compound; space group; theory; frequency of the highest optical mode at q = 0 neglecting LO–TO splitting [cm-1]; frequency of the lowest-lying optical mode [cm-1]
BaAuPb3; Cmmm; DFT-r2SCAN; 133; -38